| crystal | symmetry | case | theory | remark | result | measured |
|---|---|---|---|---|---|---|
| trigonal ordered In$_{0.25}$Ga$_{0.75}$Te | P3m1 | -1.5% [1$\bar{1}$00] uniaxial strain | rVV10 | - | cell parameter a 4.195 Å; cell parameter along the c axis 16.98 Å; theoretical density 5.305 g/cm^3; mean nearest-neighbour distance 2.665 Å; minimum first-shell coordination distance d$_{min}$ of In 2.657 Å; longest center-to-vertex distance in the In coordination polyhedron 2.860 Å | - |
| trigonal Cd$_4$Hg$_2$SSe$_5$ | P3m1 | biaxially strained by +1.6% in the (11$\bar{2}$0) plane | PBE | - | total energy per atom referenced to zero strain 2.764 meV atom⁻¹; mean biaxial stress (tension positive) 1.035 GPa | - |
| monoclinic CsH$_2$PO$_3$Te | Cm | - | LDA | - | CBM effective mass 0.62 m_0 | - |
| ZrO2 | P42/nmc | - | PBEsol | - | calculated direct band gap 4.095 eV | ZrO2 (tetragonal, P42/nmc): smallest direct gap 5.87 eV (film, nanostructure, 5 nm layers in Al2O3 nanolaminate, Al2O3 absorption subtracted, optical transmission and reflection) |
| monoclinic PdNi$_3$Ge$_2$Si$_2$ | Pm | biaxially strained by +1% in the (001) plane | PET-MAD-S 1.6 (machine-learned potential) | - | volume per atom 13.4 Å³ per atom | - |
| Mn2Al2PbGe | P4mm | - | MS2 | - | net magnetization 0.58 Bohr magnetons per atom | - |
| trigonal TiSiC$_2$ | P3m1 | - | PET-OMAD-S (machine-learned potential) | - | lowest optical phonon frequency at Γ (imaginary shown as negative) 50.26 cm^-1 | - |
| tetragonal GeSb$_2$Se$_2$Te$_2$ | I$\bar{4}$m2 | at a pressure of 4 GPa | r2SCAN | - | volume strain ε$_V$ -6.667 % | - |
| Ti | Im-3m | - | r2SCAN | - | near-Fermi-level density of states (DOS, window half-width ≈ 0.2 eV) 2.216 states/eV per atom; mean carrier speed at the Fermi energy 2.954 10⁵ m/s | - |
| monoclinic Cu$_3$Ga$_2$AlO$_6$ | C2/m | - | PBE | - | CBM effective mass 0.51 m_0 | - |
| cubic HfNiSi | F$\bar{4}$3m | +2.25% [001] uniaxial strain | PBE | - | calculated direct band gap 1.077 eV | - |
| TlAlAs2 | P4/mmm | at 3 GPa | revPBE | - | volume per atom 22.4 Å³ per atom | - |
| trigonal ordered Mg$_{0.25}$Zn$_{0.75}$S | P3m1 | in the CdZn$_3$S$_4$ lattice | PBEsol | - | bulk modulus K 65 GPa | - |
| orthorhombic potassium metaantimonate | Pnma | biaxially strained by +2.4% in the (100) plane | PBE | doubtful: the gap is so narrow that the bands may be crossed or inverted | calculated direct band gap 0.135 eV | - |
| Fe2CoPd2Ni3 | Pmm2 | - | PET-OMat-S (machine-learned potential) | without LO-TO splitting | highest-frequency Γ mode without LO–TO splitting 257 cm^-1 | - |
| sphalerite zinc telluride | - | - | PBE | doubtful | static ε$_r$ 12.2 | static permittivity 10.1 (zincblende, single crystal) |
| WTaC2 | P4/mmm | on the lattice of NbTaC2 | MACE-MPA-0 (machine-learned potential) | - | Hill shear modulus 136.6 GPa; VRH Young's modulus 354.6 GPa; elastic modulus C$_{11}$ 475.3 GPa; elastic modulus C$_{12}$ 242.0 GPa; elastic modulus C$_{13}$ 172.4 GPa; elastic modulus C$_{33}$ 509.6 GPa | - |
| monoclinic ordered In$_{0.5}$Al$_{1.5}$O$_3$ | Cm | biaxially strained by -1% in the (001) plane | PBE+D3(BJ) | - | hole eff. mass (directional harmonic avg.) 2.463 m_0; total energy per atom referenced to zero strain 1.721 meV atom⁻¹; mean biaxial stress (tension positive) -2.513 GPa | - |
| cubic AgEuHfWO$_6$ | F$\bar{4}$3m | - | PBEsol | - | largest on-site spin moment 6.710 μ_B | - |
| orthorhombic CoFe$_2$ | Fmmm | biaxially strained by -1% in the (001) plane | r2SCAN | - | near-Fermi-level density of states (DOS, window half-width ≈ 0.2 eV) 0.423 states/eV per atom; mean carrier speed at the Fermi energy 5.416 10⁵ m/s; spin polarization around the Fermi energy -40.06 %; largest on-site spin moment 2.735 μ_B | - |
| cotunnite-type TiO2 | Pnma | - | r2SCAN | without LO-TO splitting | highest-frequency Γ mode without LO–TO splitting 709 cm^-1 | TiO2 (rutile, P42/mnm): highest zone-centre phonon 826 cm⁻¹ (B2g, highest Raman-active mode) |
| TiMoN2 | P-6 | - | PET-OMat-S (machine-learned potential) | - | Hill shear modulus 138.8 GPa; VRH Young's modulus 356.6 GPa; elastic modulus C$_{11}$ 441.1 GPa; elastic modulus C$_{12}$ 213.4 GPa; elastic modulus C$_{13}$ 148.2 GPa; elastic modulus C$_{33}$ 589.1 GPa | - |
| cubic tetracobalt nitride | Pm$\bar{3}$m | - | r2SCAN | doubtful: it includes the strain energy of another functional's geometry | formation energy from the elements 0.05 eV per atom | - |
| GaAlNAs | Cm | Cm order with 50% unlike pairs | PBEsol | - | calculated band-gap energy 0.00 eV | - |
| rhombohedral Pb$_2$Si$_3$C$_2$Ge$_3$ | R3m | - | r2SCAN | - | formation energy from the elements 0.50 eV per atom | - |
| hexagonal GeSi$_2$C$_3$ | P6$_3$mc | - | PBEsol | - | bulk modulus K 210 GPa | - |
| tetragonal HfNi$_{12}$Ga$_3$ | P4/mmm | biaxially strained by +2% in the (001) plane | LDA | - | calculated band-gap energy 0.00 eV | - |
| CsCl-type LaMg | - | biaxially strained by +0.5% in the (110) plane | PET-OMAD-S (machine-learned potential) | - | lowest optical phonon frequency at Γ (imaginary shown as negative) 187.6 cm^-1 | - |
| tetragonal VTiCN | P4/mmm | - | PET-OMAD-S (machine-learned potential) | - | volume per atom 9.1 Å³ per atom | - |
| tetragonal Li$_6$SiWSe$_8$ | P$\bar{4}$2m | - | r2SCAN | doubtful: it includes the strain energy of another functional's geometry | formation energy from the elements -0.94 eV per atom | - |
| monoclinic Zn$_6$SSe$_5$ | Cm | - | Stillinger-Weber (force field) | - | lowest optical phonon frequency at Γ (imaginary shown as negative) 76.07 cm^-1 | - |
| Au2CuSn3 | R-3c | at 3 GPa | WC | - | calculated band-gap energy 0.00 eV | - |